Computed values

| crystal | case | theory | remark | formation energy at the electrode's Fermi level (against fcc Al and N2 molecules) [eV] |
|---|---|---|---|---|
| Al substituting for N in a stack of amorphous HfO2 sandwiched between TiN(001) electrodes, with 5.2 nm⁻² of excess O | mixed Hf/Ti site (1 Hf, 5 Ti), 0.7 Å from the electrode's outermost plane at interface 1, 8.6×10¹³ cm⁻² | r²SCAN | one site in one model; the defect moves or rebonds away from this site; includes another atom's leaving its site; includes a wider rearrangement of the stack; not checked against measurements | 0.43 |